## InGaPAs in P3m1
optB88-vdW results
volume: 25.5 Å³ per atom

## Ta4CN in I-4m2
GGA-PBEsol results
enthalpy of formation: -0.69 eV per atom

## In2AlBAs4 in Amm2
r2SCAN meta-GGA results
lowest zone-center optical phonon frequency (negative if imaginary): 48.21 1/cm

## Y3AlC in Pm-3m
r2SCAN meta-GGA results
volume: 23.3 Å³ per atom

## HfSeH2 in R3m
DFT-LDA results
lowest zone-center optical phonon frequency (negative if imaginary): 173.9 1/cm

## Cs5RbCl2Br4 in C2/m
GGA-PBEsol results
transverse sound velocity vt of the polycrystalline aggregate: 1.302 km s⁻¹
Debye temperature (elastic): 122.9 K

## Sr2Ni2Si5Ge in Amm2, under 6 GPa
HSE06 hybrid DFT results
theoretical band gap: 0.00 eV

## ZrTi2RuN4 in R3m
PET-OMAD-S (machine-learned potential) results
enthalpy of formation: -1.34 eV per atom

## V2AuC in R-3m
GGA-PBEsol results
theoretical band gap: 0.00 eV

## BaTa2O6 in P-31m
GGA-PBEsol results
remark: doubtful
conduction-band effective mass: 1.91 m_e

## LiCd2InTe4 in I-42m
GGA-PBEsol results
elastic modulus C33: 43.99 GPa
elastic modulus C44: 16.95 GPa
polycrystalline Poisson's ratio ν (Hill average): 0.334
polycrystalline longitudinal elastic wave velocity vl: 3.013 km s⁻¹
transverse sound velocity vt of the polycrystalline aggregate: 1.505 km s⁻¹
Debye temperature (elastic): 156.3 K

## Nb3Ru in Fm-3m, under 5 GPa
r2SCAN meta-GGA results
lowest zone-center optical phonon frequency (negative if imaginary): 203.1 1/cm

## AgZn2InS4 in I-42m
GGA-PBEsol results
volume: 21.4 Å³ per atom

## Ga7N5As2 in R3m
GFN1-xTB (tight binding) results
volume: 15.9 Å³ per atom

## Al5N3P2 in R-3m
r2SCAN meta-GGA results
lowest zone-center optical phonon frequency (negative if imaginary): 120.0 1/cm

## MgScAuPt in P4mm
GGA-PBEsol results
enthalpy of formation: -0.88 eV per atom